DFT results

When Ti<sub>2</sub>ScLaO<sub>6</sub> [No. 146] is calculated with MACE-MPA-0 (machine-learned potential), the volume is 12.2 Å^3/atom.
We ran DSH on an arsenic-on-sulfur substitution in Zn<sub>5</sub>SSe<sub>3</sub>Te [No. 160] (sublattice concentration 1/4) (remark: doubtful: the k-mesh, or the interpolation on it, may be too coarse) and found that its computed largest gap near E<sub>F</sub> is 1.614 eV.
We ran HSE06 hybrid DFT on a neutral nitrogen-site vacancy (site 5 of 5) in Al<sub>5</sub>GaN<sub>5</sub>P [No. 8] (36-atom simulation cell) and found that its computed largest gap near E<sub>F</sub> is 0.636 eV, its computed ε(lowest unoccupied) − ε(highest occupied) is 0.636 eV, its total spin moment m<sub>s</sub> of the cell is 1 μB and its maximum spin magnetic moment on a single atom is 0.111 μB.
We ran r2SCAN meta-GGA on CrSbSe [No. 198] and found that its cell length a is 6.403 Å, its mass density is 6.396 g/cc, its ⟨d<sub>NN</sub>⟩ is 2.613 Å and its closest atom–atom distance is 2.602 Å.
We ran DFT-LDA on a sheet of RhTeBr [C2/m] (2 layers) and found that its m<sub>e</sub>* is 0.31 m_0.
We ran HSE06 hybrid DFT on the (010) surface of Sn3Si6C [Imm2] (3.9 Å film) and found that its electron affinity is 4.66 eV.
When Zn substituting for Cd (site 2 of 2) in BeCd3S4 [I-42m] (1 in 12) is calculated with HSE06 hybrid DFT, the computed largest gap near E<sub>F</sub> is 2.783 eV and the computed ε(lowest unoccupied) − ε(highest occupied) is 2.783 eV.
When BaAl2Si2 [I4/mmm] is calculated with r2SCAN meta-GGA, the DOS near E<sub>F</sub> (about ±0.2 eV) is 0.218 states/eV per atom.
When a neutral iron-site vacancy in NiPd<sub>2</sub>CoFe<sub>4</sub> [No. 123] (32-atom simulation cell) is calculated with DFT (PBEsol), the DOS near E<sub>F</sub> (about ±0.4 eV) is 0.972 states/eV per atom, the spin polarisation of the electronic states near the Fermi level is -46.88 %, the total spin moment m<sub>s</sub> of the cell is 52.45 μB and the maximum spin magnetic moment on a single atom is 2.869 μB.
We ran MACE-MPA-0 (machine-learned potential) on Ge substituting for Al in CdAl2Te4 [P-42m] (1 in 8) and found that its substitution energy is 1.35 eV.
When the (100) surface of Li2TlAsS4 [I-42m] (9.9 Å film) is calculated with PET-MAD-S 1.6 (machine-learned potential), the E<sub>surf</sub> is 0.27 J m-2.
When Y<sub>4</sub>Si<sub>3</sub>GeO<sub>14</sub> [No. 4] is calculated with SevenNet-0+D3(BJ) (machine-learned potential), the bulk modulus K is 144 GPa.
When the (100) surface of GdPd2Si [Pnma] (3.7 Å film) is calculated with HISS (remark: doubtful: it includes the strain energy of another functional's geometry), the E<sub>surf</sub> is 1.63 J m-2.
We ran HSE06 hybrid DFT on a neutral antimony-on-arsenic antisite (next to 3 Ga and 1 In) in Ga<sub>3</sub>InAs<sub>3</sub>Sb [No. 6] (32-atom cell, chemical potentials of the pure elements) (remark: doubtful: it includes the strain energy of another functional's geometry) and found that its E<sub>f</sub> is 0.30 eV.
We ran DD-RSH-CAM on a phosphorus-on-oxygen substitution in rhombohedral perovskite lanthanum gallate (4.17% P-doped) (remark: doubtful) and found that its computed ε(lowest unoccupied) − ε(highest occupied) is 2.004 eV.
When the (100) surface of Cu<sub>3</sub>Ag [No. 129] (6.8 Å thick) is calculated with SG4, the electron work function is 4.18 eV.
When the (110) surface of MgCa<sub>2</sub>Sr<sub>2</sub> [No. 139] (5.9 Å thick) is calculated with r2SCAN+SOC, the electron work function is 2.62 eV.
When a (001) film of Co<sub>4</sub>Fe<sub>3</sub> (approx. thickness: 10 Å, orientation: {100} (parent cubic basis)) is calculated with HISS, the net spin moment is 2.30 μB/atom.
When Ga<sub>11</sub>ScGe<sub>6</sub>O<sub>30</sub> [No. 1] is calculated with DFT (PBEsol) (remark: doubtful: the cell isn't fully relaxed), the E<sub>f</sub> is -1.91 eV per atom.
When Fe substituting for Co in Ba2CoReO6 [Fm-3m] (1 in 4) is calculated with PBEsol+U (remark: not the ground state), the total spin moment m<sub>s</sub> of the cell is 13 μB and the maximum spin magnetic moment on a single atom is 3.826 μB.
We ran DFT (PBEsol) on Ca<sub>3</sub>ScNBiSb [No. 15] and found that its DOS near E<sub>F</sub> (about ±0.4 eV) is 0.083 states/eV per atom and its ΔH<sub>mix</sub> relative to Ca<sub>3</sub>ScNSb<sub>2</sub> (Immm) and Ca<sub>3</sub>ScNBi<sub>2</sub> (Immm) is 1.265 meV per atom.
When the (100) surface of Ni<sub>2</sub>HfSi<sub>2</sub> [No. 139] (7.4 Å thick) is calculated with DFT (PBEsol), the electron work function is 4.76 eV.
We ran HSE06 hybrid DFT on a neutral carbon-site vacancy (site 2 of 3) in Nb<sub>4</sub>TaC<sub>5</sub> [No. 166] (40-atom simulation cell) and found that its DOS near E<sub>F</sub> (about ±0.4 eV) is 0.308 states/eV per atom.
When Ga<sub>2</sub>PtCa [No. 63] is calculated with PET-OMAD-S (machine-learned potential), the Hill-averaged shear modulus G<sub>H</sub> is 33.12 GPa, the VRH-averaged elastic modulus E is 86.08 GPa, the isotropic Poisson ratio (VRH) is 0.299, the longitudinal acoustic velocity (polycrystalline average) is 3.720 km/s, the v<sub>t</sub> (polycrystal) is 1.990 km/s and the Θ<sub>D</sub> (elastic) is 249.8 K.